Computed values

We ran HSE on substitutional Ga (GaC) in diamond (carbon) (charge +1, spin 1, about C3v symmetry, nucleus: C with 3 C at 1.51 Å and 1 Ga at 1.76 Å, 2.95 Å from the atom with the most spin) (remark: probably depends on the cell's size) and found that its principal ¹³C hyperfine value (smallest in size) is -3.55 MHz, its principal ¹³C hyperfine value (middle in size) is -3.55 MHz, its principal ¹³C hyperfine value (largest in size) is -5.50 MHz and its core-polarization part of the isotropic ¹³C hyperfine coupling is -0.69 MHz.
We ran HSE on Os on Si's site in 4H-SiC in P63mc (4H polytype, charge +2, spin 1, on the quasi-cubic site of Si, about C3v symmetry, nucleus: C with 4 Si at 1.87 to 1.90 Å, 3.64 Å from the atom with the most spin, mean of 6 alike) and found that its principal ¹³C hyperfine value (smallest in size) is 0.59 MHz, its principal ¹³C hyperfine value (middle in size) is 0.73 MHz, its principal ¹³C hyperfine value (largest in size) is 2.26 MHz and its core-polarization part of the isotropic ¹³C hyperfine coupling is -0.27 MHz.